Calculated properties

Compound  Space group  System  Method  Remark  Result  experimental value
4H-ZnS  -  +1.5% biaxial strain in the (0001) plane  GW (G0W0 from PBE)  -  calculated lowest direct bandgap 3.201 eV  unstrained ZnS (4H, P63mc): band gap 3.85 eV
rock-salt SrTe  Fm3̄m, no. 225  +1.6% biaxial strain in the (001) plane  PBE  doubtful  electron effective mass m* 0.33 m_e  -